VAlC2 (space group P3m1) by PBEsol+DMFT → largest lasting moment of a d shell in the paramagnet 0.078 μB, largest instantaneous moment of a d shell 1.681 μB, mass enhancement of the quasiparticles 1.094